Calculated properties

1. LiCs2AsO4 in Cmc21: r2SCAN optical dielectric constant calculated with r2SCAN 2.75
2. IrMnCaO6 in P-31c: r2SCAN formation enthalpy -1.80 eV atom⁻¹
3. lithium tetrafluoroaurate (LiAuF4) in P-42c: r2SCAN total magnetic moment per atom 0.00 μB/atom
4. VCrAlO4 in Imma: r2SCAN+U max. atomic moment 2.38 μB, magnetisation μ0M 0.00 T, energy of the lowest non-ferromagnetic order relative to the ferromagnetic state -212 meV per magnetic atom
5. TiZnNa2O4 in C2221: HSE06 calculated minimum vertical gap between the valence and conduction bands 5.21 eV, D_calc 3.26 g/cm³
6. Li3ScCu2Ge2 in I-42d: PBE total magnetic moment per atom 0.00 μB/atom
7. Mn2OCl2 in Fdd2: r2SCAN+U total magnetic moment per atom 0.00 μB/atom
8. Fe3NaO2N2 in P21: r2SCAN formation enthalpy -0.87 eV atom⁻¹
9. NbYRa2O6 in Fm-3m: r2SCANh formation enthalpy -3.34 eV atom⁻¹
10. Ir4V in I4/m: PBE formation enthalpy -0.31 eV atom⁻¹
11. Zn8Ru9Ce2 in R-3m: r2SCAN calculated band gap 0.00 eV
12. RhMnZnO4 in Imma: r2SCAN formation enthalpy -1.56 eV atom⁻¹